Simulation summary

formula	symmetry	method	remark	formation energy from the elements [eV atom⁻¹]	experiment
cubic Li2InAl	Fm-3m	PET-MAD-S 1.6 (machine-learned potential)	-	-0.20	-
cubic IrMnCoSi	F-43m	DFT (r2SCAN)	-	-0.58	-
tetragonal ZrWO5	I4mm	TPSS	doubtful: it includes the strain energy of another functional's geometry	-2.52	-
gamma-CoV2O6	P-1	PBE+U	-	-2.11	-
cubic MnCu3	Pm-3m	DFT (LDA)	not the ground state	0.25	-
Al3P2As	I-4m2	MS2	doubtful: it includes the strain energy of another functional's geometry	-0.71	-
Ta3AlC2 MAX phase	-	DFT (PBE)	doubtful: it includes the strain energy of another functional's geometry	-0.61	-
trigonal Mn2Sb2O5	P-3m1	rev-vdW-DF2	-	-1.10	-
orthorhombic Sc2AlP3	Immm	PET-OMat-S (machine-learned potential)	-	-1.04	-
alpha-ScHO2	Pnma	DFT (LDA)	doubtful: it includes the strain energy of another functional's geometry	-2.96	ScHO2 (orthorhombic): formation enthalpy -1093.3 kJ/mol (298 K)
InGaSe2	P-6m2	PET-OMat-S+D3(BJ) (machine-learned potential)	-	-0.51	-
tetragonal InGaPSb	I-4m2	PBEsol+D3	-	-0.12	-
cubic FePd	Pm-3m	revTPSS	not the ground state	0.07	-
tetragonal SrAg2Sn2	I4/mmm	revPBE	-	-0.35	-
hexagonal YIr5	P6/mmm	DFT (PBEsol)	-	-0.22	-
orthorhombic Sr2ZrPbO6	Amm2	DFT (r2SCAN)	-	-2.69	-
trigonal MgCdHg8Se10	P3m1	DFT (PBEsol)	-	-0.33	-
orthorhombic NbTiV2Si4	Pmmm	optB88-vdW	doubtful: it includes the strain energy of another functional's geometry	-0.25	-
Mg4Tm2ErNi4	Immm	DFT (PBE)	-	-0.09	-
cubic BN	F-43m	DFT (PBEsol)	doubtful: it includes the strain energy of another functional's geometry	-1.36	formation enthalpy -266.8 kJ/mol, or -1.383 eV/atom (cubic (c-BN), 298 K, fluorine combustion calorimetry)
tetragonal Co2PtAl2	I4/mmm	SevenNet-l3i5 (machine-learned potential)	-	-0.64	-
hexagonal Sc2Mg	P63/mmc	DFT (PBEsol)	-	0.05	-
monoclinic In5BN6	Cm	DFT (PBEsol)	doubtful: it includes the strain energy of another functional's geometry	-0.05	-
rhombohedral SnGe	R-3m	AM05+SOC	doubtful: it includes the strain energy of another functional's geometry	0.11	-
tetragonal MnCoNi6	P4/mmm	DFT (LDA)	-	0.01	-
TaNbP2	Cm	r2SCAN+rVV10	doubtful: it includes the strain energy of another functional's geometry	-1.05	-
monoclinic Co2WMoO8	P2	DFT (PBE)	-	-1.63	-
Mn3SnN	Pm-3m	DFT (PBE)	-	-0.16	-
tetragonal Ba3TaHf2O9	P4/mmm	DFT (r2SCAN)	-	-3.47	-
In4GaSb5	Imm2	DFT (r2SCAN)	doubtful: it includes the strain energy of another functional's geometry	-0.23	-
orthorhombic LaDyFe2O6	Pmc21	PBE+U	-	-2.88	-
orthorhombic Pb2HfTiS6	Amm2	rSCAN	doubtful: it includes the strain energy of another functional's geometry	-1.13	-